DFT results

Y₈Si in P1̄, triclinic
functional: r²SCAN
ρ: 4.38 g/cc
energy relative to the most stable decomposition products: 52 meV per atom
cohesion energy: 4.36 eV/atom
electronic density of states at the Fermi level N(EF): 0.71 per eV per atom

La3Y2Si5 in Cmcm
functional: r²SCAN
heat of formation: -0.82 eV/atom

Sr3V5O12 in Ia-3d
functional: r²SCAN+U
bulk modulus B: 129 GPa

Sr₃VO₅ in Pcca, orthorhombic
functional: r²SCAN+U
mean atomic volume: 14.2 Å³/atom

Li7O2 in I4/mmm
functional: r²SCAN
remark: the magnetic order is undecided
net magnetization: 0.11 Bohr magnetons per atom

Zr₄V₅Mo₃ in P6̄m2, hexagonal
functional: GGA-PBEsol
heat of formation: -0.05 eV/atom

scandium arsenate (ScAsO₄) in I4₁/a, tetragonal
functional: r²SCAN
mean atomic volume: 10.3 Å³/atom

Nb₂Rh₂B₃ in C2/m, monoclinic
functional: r²SCAN
mean atomic volume: 11.4 Å³/atom